Calculated properties

Crystal	System	Method	Remark	Result
α-cristobalite SiO₂(101) with 4.9 Q3 silanols (single Si-OH) per nm²	reaction O-SiMe3* + Si2Cl6 → O-Si(SiCl3)Cl2* + SiMe3Cl (inhibitor's displacement; following O-H* + SiMe3(NMe2) → O-SiMe3* + HNMe2; the grafted Si is bonded to one O of the surface; SiCl3 = trichlorosilyl), A = 1.63 nm² per surface cell	transition-state theory on ωB97M-V//r2SCAN+rVV10	not checked against measurements	base-10 logarithm of the rate constant (s⁻¹) at 100 °C, with the adsorbed state as the initial state -28.2; base-10 logarithm of the rate constant (s⁻¹) at 200 °C, with the adsorbed state as the initial state -20.1; base-10 logarithm of the rate constant (s⁻¹) at 300 °C, with the adsorbed state as the initial state -14.8; base-10 logarithm of the rate constant (s⁻¹) at 400 °C, with the adsorbed state as the initial state -11.1
H-precovered Si₀.₅Ge₀.₅(001)-(2×1), reaction site excepted, under −2.0% epitaxial strain to match Si	reaction SiHCl3(g) → SiHCl2* + Cl* (dissociative adsorption) at the two atoms of one dimer (bare Ge and bare Ge), A = 2.36 nm² per surface cell	transition-state theory on rev-vdW-DF2//r2SCAN+rVV10	r2SCAN+rVV10 missed its lab check on barriers; one random arrangement of the alloy	base-10 logarithm of the rate constant (s⁻¹) at 800 °C, with the adsorbed state as the initial state 9.1; base-10 logarithm of the rate constant (s⁻¹) at 1000 °C, with the adsorbed state as the initial state 9.5
otherwise adsorbate-free Si(001)-2×1 at −3.0% in-plane strain	reaction GeH3* → GeH2* + H* (decomposition of an adsorbed fragment; the group's H moves to a surface Si atom that is two bonds from its site, and its Ge atom bonds to a surface Si atom that is bonded to its site) at the two atoms of one dimer (Si-GeH3 and Si-H), A = 2.22 nm² per surface cell	transition-state theory on rev-vdW-DF2//r2SCAN+rVV10	r2SCAN+rVV10 missed its lab check on barriers; a bare dimer is flat rather than buckled in some state; a state with two lone dangling bonds may have a lower, spin-polarized form	lg(k/s⁻¹) at 400 °C 7.1; lg(k/s⁻¹) at 600 °C 8.4; lg(k/s⁻¹) at 800 °C 9.3; lg(k/s⁻¹) at 1000 °C 9.8